Simulation summary

BaAgSn [No. 187]; SevenNet-0 (machine-learned potential) (remark: doubtful: it relaxed to a cell whose proportions differ from the given one's by over 8%); elastic constant C44 13.18 GPa; Poisson's ratio (Hill average) 0.314; longitudinal speed of sound in a polycrystal 2.950 km/s; transverse speed of sound in a polycrystal 1.536 km/s; elastic Debye temperature 158.8 K
ordered GaP0.2As0.6Sb0.2 [No. 160]; PET-OMat-S (machine-learned potential) (remark: without LO-TO splitting); top optical phonon 337 cm-1
Ca2MoInN [No. 123]; r2SCAN meta-GGA; energy of formation -0.47 eV/atom
ScZrCdZn [P4mm]; r2SCAN meta-GGA; density of states within about 0.2 eV of the Fermi level 0.766 states/eV per atom; mean Fermi velocity 2.488 10⁵ m/s; Drude plasma energy (mean over directions) 3.017 eV; Drude plasma energy (in the basal plane) 3.085 eV; Drude plasma energy (along c) 2.874 eV; resistivity times mean free path, ρλ (mean over directions) 18.29 10⁻¹⁶ Ω m²
Ca3Bi2 [P-3m1]; PBEsol+U; volume 33.9 Å³/atom
Co5Ir [No. 12]; r2SCAN meta-GGA (remark: doubtful); lowest optical phonon at the zone centre (negative if imaginary) 106.8 cm⁻¹
Ru5Ge [No. 10], -1% [010] uniaxial strain; HSE06 hybrid DFT (remark: without LO-TO splitting); top optical phonon 273 cm-1
Mg6CuGa2 [No. 189]; PET-OMat-S (machine-learned potential) (remark: without LO-TO splitting); top optical phonon 256 cm-1